Calculations on α-Zn3P2 (space group P42/nmc) with r2SCAN+D3 yield an enthalpy of formation of -0.26 eV per atom. In experiments on it, the formation enthalpy is -165.3 kJ/mol (298 K).
Calculations on D022 Al3V (space group I4/mmm) with DFT-PBEsol yield a spin contribution to the V magnetic moment of 0.00 Bohr magnetons.